- Mn2Ti3WP6O24 in No. 146: r2SCAN+U second-order elastic constant C15 4.0 GPa
- CoLuSi in No. 62: DFT (r2SCAN) second-order elastic constant C44 98.4 GPa, second-order elastic constant C55 76.4 GPa, second-order elastic constant C66 85.7 GPa
- Au5Cu2Pd2 in No. 2: DFT (r2SCAN) second-order elastic constant C11 216 GPa, second-order elastic constant C12 137 GPa, second-order elastic constant C13 128 GPa, second-order elastic constant C22 218 GPa, second-order elastic constant C23 128 GPa, second-order elastic constant C33 229 GPa
- CoNa4O3 in No. 9: r2SCAN+U second-order elastic constant C44 21.0 GPa, second-order elastic constant C55 24.3 GPa, second-order elastic constant C66 23.6 GPa, second-order elastic constant C15 10.8 GPa, second-order elastic constant C25 1.0 GPa, second-order elastic constant C35 -2.3 GPa
- HfPd6In5 in Cmmm: DFT (r2SCAN) second-order elastic constant C11 203 GPa, second-order elastic constant C12 82.9 GPa, second-order elastic constant C13 124 GPa, second-order elastic constant C22 200 GPa, second-order elastic constant C23 120 GPa, second-order elastic constant C33 152 GPa
- Al3GaIn4Ba2 in No. 115: DFT (r2SCAN) second-order elastic constant C11 71.6 GPa, second-order elastic constant C12 31.6 GPa, second-order elastic constant C13 31.4 GPa, second-order elastic constant C33 87.8 GPa, second-order elastic constant C66 29.5 GPa
- MnCa2SbO6 in No. 2: r2SCAN+U second-order elastic constant C24 -0.6 GPa, second-order elastic constant C25 -2.0 GPa, second-order elastic constant C26 -25.5 GPa, second-order elastic constant C34 -11.1 GPa, second-order elastic constant C35 -2.8 GPa, second-order elastic constant C36 1.2 GPa
- Mn5TiP6O24 in No. 1: r2SCAN+U second-order elastic constant C45 0.0 GPa, second-order elastic constant C46 -10.5 GPa, second-order elastic constant C56 -0.1 GPa